compound, space group, case, method, remark, normal traction T_n at rigid opening δ = 0.15 Å [GPa], normal traction T_n at rigid opening δ = 0.3 Å [GPa], normal traction T_n at rigid opening δ = 0.45 Å [GPa], normal traction T_n at rigid opening δ = 0.6 Å [GPa], normal traction T_n at rigid opening δ = 0.8 Å [GPa], normal traction T_n at rigid opening δ = 1.05 Å [GPa]
NiAl, "Pm-3m, cubic", "cleavage along the (210) plane, fracture surfaces ending in Ni and Al layers respectively, originally 0.64 Å apart", r2SCAN meta-GGA, r2SCAN probably overstates the clean faces' magnetism, 14.6, 23.0, 26.9, 28.2, 27.0, 24.3